Simulation summary

Pt₂Ni₃CuAl₆ [Cm, No. 8], substitutional Ga on the Pt site (next to 8 Al, 1 Cu, 4 Ni and 1 Pt), 1 in every 6 substituted; PET-OMat-S (machine-learned potential); substitution energy: 2.51 eV
TaW₄Mo [P2₁/m, No. 11], substitutional Zr on the Ta site, 1 in every 4 substituted; rev-vdW-DF2 (remark: doubtful: it includes the strain energy of another functional's geometry); substitution energy: 0.50 eV
zinc silicate-V [Imma, No. 74], substitutional As on the Zn site (site 2 of 3), 1 in every 8 substituted; DFT-HSE06 (remark: doubtful: it includes the strain energy of another functional's geometry); substitution energy: 4.81 eV
Sb₂S₃ (antimony trisulfide) [P1̄, No. 2], substitutional Se on the S site (site 1 of 6), 1 in every 24 substituted; TM (remark: doubtful: it includes the strain energy of another functional's geometry); substitution energy: 0.21 eV